Computed values

formula  symmetry  system  theory  electron affinity [eV]
SiGe2N4  P21/m  (010) facet, 7.6 Å film  WC  4.83
ordered Mg0.5Zn0.5O  R-3m  (10-10) facet, 5.3 Å film  PBE+D3  3.99